Computed values

At the r2SCAN+U level, CrLiNa₂Cl₆ (R3, no. 146) shows a formation energy of -1.8 eV/atom.